DFT results

- reaction Ru(Me-amd)2(CO)2* → Ru(Me-amd)2(CO)* + CO* on Ru(0001) precovered with 5.7 NH per nm², 1.59 nm² cell, Me-amd: N,N'-dimethylacetamidinate: harmonic transition-state theory on RPBE//rev-vdW-DF2 (remark: may be too fast, as any rise to the separated fragments isn't counted) log10 of the reactive uptake coefficient at 300 °C, excluding site blocking by the layer -23.1
- the reaction RhCl(PF3)2* → Rh(PF3)2* + Cl* on Rh(211) precovered with 4.5 Si per nm², 1.78 nm² cell: harmonic transition-state theory on r²SCAN+rVV10//rev-vdW-DF2 (remark: the same calculation in rev-vdW-DF2 missed its lab check on clean surfaces' barriers; the barrier may be far too high, as the path may not begin at the reactant's lowest pose; the barrier may be far too high, as the top wasn't joined to the reactant; no saddle, as the path falls straight to the products; the slab's lower magnetic state isn't used; may be too fast, as any rise to the separated fragments isn't counted) log10 γ at 300 °C, γ = reaction probability per gas-surface collision 0.0
- reaction MoCp(CO)2(NO)* → Mo(cyclo[CCHCHCHCH])(CO)2(NO)* + H* on Mo(321) precovered with 10.8 NH per nm², periodic surface cell of 1.67 square nanometres: harmonic transition-state theory on optB88-vdW//rev-vdW-DF2 (remark: the same calculation in rev-vdW-DF2 missed its lab check on clean surfaces' barriers; the barrier may be far too high, as the path may not begin at the reactant's lowest pose; may be too fast, as any rise to the separated fragments isn't counted) log10 of the reactive uptake coefficient at 300 °C, excluding site blocking by the layer -2.2
- reaction IrCp(CO)2* → Ir(CO)2* + (Cp)* on Ir(211) precovered with 7.7 CO per nm², periodic surface cell of 1.82 square nanometres: harmonic transition-state theory on r²SCAN+rVV10//rev-vdW-DF2 (remark: the same calculation in rev-vdW-DF2 missed its lab check on clean surfaces' barriers; the saddle has no imaginary mode on a rigid slab; may be too fast, as any rise to the separated fragments isn't counted) log10 of the reactive uptake coefficient at 300 °C, excluding site blocking by the layer 0.0